According to ωB97M-V//ωB97X-D3(BJ), bond cleavage in isolated CaH⁻ to give Ca + H⁻ (remark: not checked against measurements) has an energy of dissociation at 0 K of 1.75 eV.
At the ωB97M-V//ωB97X-D3(BJ) level, the gas-phase dissociation [(CuI)2]⁺ → CuI⁺ + CuI (remark: not checked against measurements; includes a large, rough spin-orbit shift) shows an energy of dissociation at 0 K of 2.36 eV.
At the ωB97M-V//ωB97X-D3(BJ) level, the gas-phase dissociation Fe(CO)3(N2)⁺ → Fe(CO)2(N2)⁺ + CO (remark: not checked against measurements; far from the other functionals; a ground state's spin is unsure) shows an energy of dissociation at 0 K of 1.02 eV.
At the ωB97M-V//ωB97X-D3(BJ) level, the reaction Co(CO)(NO)⁺(g) → Co(CO)(g) + NO⁺(g) (remark: not checked against measurements; spin-contaminated) shows an energy of dissociation at 0 K of 4.04 eV.
According to ωB97M-V//ωB97X-D3(BJ), the gas-phase dissociation RuBr(CO)4⁺ → RuBr(CO)3 + CO⁺ (remark: not checked against measurements) has an energy of dissociation at 0 K of 7.64 eV.
At the ωB97M-V//ωB97X-D3(BJ) level, the gas-phase dissociation TaF5(PMe3)⁺ (in loosely held pieces) → TaF4(PMe3)⁺ + F (remark: not checked against measurements) shows an energy of dissociation at 0 K of 3.55 eV.
According to ωB97M-V//ωB97X-D3(BJ), the reaction WF3Cl⁺(g) → WF2Cl⁺(g) + F(g) (remark: not checked against measurements; a ground state's spin is unsure) has an energy of dissociation at 0 K of 4.97 eV.
At the ωB97M-V//ωB97X-D3(BJ) level, the gas-phase dissociation Co(SiCl3)(CO)4⁻ → Co(CO)4 + SiCl3⁻ (remark: not checked against measurements; the double hybrid and the other functionals disagree) shows an energy of dissociation at 0 K of 0.99 eV.